{"compound": "Cd3O2(TeO3)", "space_group": "P-1", "method": "r2SCAN+rVV10", "calculated least direct gap [eV]": 0.63}
{"compound": "MgFe4P2", "space_group": "Pnnm", "method": "r2SCAN meta-GGA", "bulk modulus [GPa]": 125}
{"compound": "K2ZnSn", "space_group": "P63/mmc", "method": "r2SCAN+rVV10", "net magnetic moment [μB per atom]": 0.0}
{"compound": "Ag9Cu3Au4Te6S2", "space_group": "R3", "system": "no spin", "method": "r2SCAN+rVV10", "formation energy [eV per atom]": 0.0}
{"compound": "Au2RuSe3", "space_group": "P21", "method": "r2SCAN+rVV10", "calculated least direct gap [eV]": 0.78}
{"compound": "BaSb2F12", "space_group": "P-1", "method": "HSE06 hybrid DFT", "calculated least direct gap [eV]": 7.38}
{"compound": "ScFeAsTe", "space_group": "P3m1", "method": "r2SCAN meta-GGA", "bulk modulus [GPa]": 65}
{"compound": "CuNbO4", "space_group": "P21/m", "method": "r2SCAN meta-GGA", "net magnetic moment [μB per atom]": 0.3}